DFT results

At the r²SCAN level, the (010) surface of WRhPt (space group Imm2) (film 9.7 angstroms in thickness) shows a specific surface energy of 3.35 J/m².